Simulation summary

G0W0 from r2SCAN predicts that TlPO4 [Pnma] has a calculated band gap by G0W0 of 3.44 eV.

r2SCAN+rVV10 predicts that the cubic ScAg2Al(331) surface [Fm-3m] has a surface energy of 1.6 J/m².

DFT (r2SCAN) predicts that the trigonal Y2O2Se(01-11) surface [P-3m1] has an ionization potential of 4.9 eV.

DFT (r2SCAN) predicts that hexagonal Sm3Sc3Pd2Ag [P-62m] has a density of 6.88 g/cm³ and a states at Fermi level of 0.827 per eV per atom.

DFT (r2SCAN) gives tetragonal Mn16Al26Pb5 [P4/mmm] a formation energy of -0.2 eV per atom.

hybrid DFT (HSE06) gives orthorhombic UWO6 [Amm2] a calculated least direct gap of 3.33 eV.

DFT (r2SCAN) predicts that hexagonal Bi2(TeO3)3 [P63/m] has a volume of 19 Å³ per atom.

DFT-PBE gives hexagonal BaY2Au3Si3 [P-6m2] a density of 7.97 g/cm³, an energy above competing phases of 5 meV/atom, a cohesive energy of 4.45 eV/atom and a states at Fermi level of 0.29 per eV per atom.

r2SCAN+rVV10 predicts that tetragonal HgCd2F6 [I4/mmm] has a holes' distance to the next band at their edge of 0.27 eV, an electrons' least distance to the next band, among the states near their edge of 2.92 eV and a holes' least distance to the next band, among the states near their edge of 0.00 eV.

DFT (r2SCAN) predicts that hexagonal CaLa3Ru2 [P6/mmm] has a net magnetic moment of 0.0 μB per atom.

DFT (r2SCAN) predicts that Rb2CaHf11N16 [P21/c] has a formation energy of -1.7 eV per atom.

LDA gives Bi in Ag at 480 °C and +1.5 GPa (remark: positive pressure is hydrostatic tension) an exchange barrier of 0.399 eV, a solute's relaxation volume of 12.0 Å³, an attempt frequency of 2.00 THz and a log10 of the solute's D in cm²/s of -11.41.

r2SCAN+rVV10 predicts that the cubic CaPt3B(111) surface [Pm-3m] (remark: perhaps lowered by a distortion) has a surface energy of 1.2 J/m².

DFT (r2SCAN) predicts that tetragonal La2CoCuGa6 [P4mm] has a net magnetic moment of 0.0 μB per atom.

r2SCAN predicts that WS2 doped to 10^20.23 cm⁻³ with tantalum, grown at 900 °C in 10^−3.5 bar of hydrogen with the anion chemical potential a fraction 0.3 of the way from the anion-poor to the anion-rich limit, and subsequently annealed at 425 °C (remark: hydrogen from H2 or its compound with the anion, whichever gives it the lower chemical potential) has a log10 of the holes per cm³ of 20.23, an acceptor level of 0.110 eV, a log10 of the solubility per cm³ of 20.69 and a supersaturation of -0.282 eV.

PBEsol predicts that GaN: GaN with 2 Ga and 1 Mg added, in charge state +2, structure c59f2f has an energy from the start of 1.15 eV.